Calculated properties

When a neutral S-on-Se antisite defect (SSe) in Ag2TeS2Se (Cc, monoclinic) (48-atom cell, from the pure elements) is calculated with r2SCAN+SOC (remark: doubtful: it includes the strain energy of another functional's geometry), the formation energy is -0.03 eV.
We ran PBE0 on Ba2Cs4Cl4IBr3 (Amm2, orthorhombic) and found that its calculated band gap is 5.73 eV.
When HgCd3S2Se2 (R3m, rhombohedral) is calculated with DFT-LDA (remark: doubtful: it includes the strain energy of another functional's geometry), the ΔH_f is -0.48 eV atom⁻¹.
When a two-dimensional crystal of ReWSSe3 (Pmn2_1, orthorhombic) (1 layer) is calculated with HSE06+D3(BJ) (remark: doubtful: the cells may differ in a second way, such as a distortion that only some of them made, so their differences needn't come from the stated change), the mean density of states in a window of roughly ±0.2 eV centred on E_F is 0.361 states/eV per atom.
When a film, in (110) orientation, of intermetallic Co5Pt4 (about 11 Å thick ({100} on the underlying cubic axes)) is calculated with HSE, the mean density of states in a window of roughly ±0.2 eV centred on E_F is 0.331 states/eV per atom, the spin polarization around the Fermi energy is -31.62 % and the maximum site-projected spin moment is 2.336 μ_B.
We ran GGA-PBEsol on intermetallic Y3Fe4Ga4 (I-42m, tetragonal) and found that its mean density of states in a window of roughly ±0.4 eV centred on E_F is 0.975 states/eV per atom, its spin polarization around the Fermi energy is -24.56 % and its maximum site-projected spin moment is 1.089 μ_B.
We ran r²SCAN on a neutral Pt-on-Ga antisite (site 2 of 3) in Sr2Rh3PtGa4 (P-4m2) (30-atom cell, from the pure elements) and found that its formation energy is 0.78 eV.
We ran r2SCAN+rVV10 on a (100)-oriented surface of CsAg3Se2 (cesium silver selenide) (C2/m, monoclinic) (15.2 Å film) and found that its electron affinity is 3.51 eV.
When P at the Si position (PSi) in Ge5Si (C2/m, monoclinic) (1 in 6) is calculated with r²SCAN, the a is 13.22 Å, the lattice parameter b is 3.992 Å, the c-axis lattice parameter is 11.28 Å, the average bond length at the dopant site (4 nearest neighbors) is 2.430 Å and the atomic volume change ΔΩ/Ω_0 is 0.723 %.
We ran r²SCAN on Bi at the Co position (BiCo) in Mn2CoGe (manganese cobalt germanide) (F-43m, cubic) (1 in 8) (remark: doubtful: the run may have ended in a false, metastable or unconverged electronic or spin state) and found that its ΔE_sub is 2.68 eV.
We ran SOGGA on W at the Ni position (WNi) in intermetallic FePt2Ni (P4/mmm, tetragonal) (1 in 8) and found that its mean density of states in a window of roughly ±0.4 eV centred on E_F is 0.977 states/eV per atom, its spin polarization around the Fermi energy is -53.99 %, its total magnetic moment per cell is 34.61 μ_B and its maximum site-projected spin moment is 3.139 μ_B.
We ran MACE-MPA-0 (machine-learned potential) on a neutral missing Co atom (VCo) (site 4 of 4) in intermetallic Ta2NbWCo8 (P3m1, trigonal) (36-atom cell, from the pure elements) and found that its formation energy is 1.90 eV.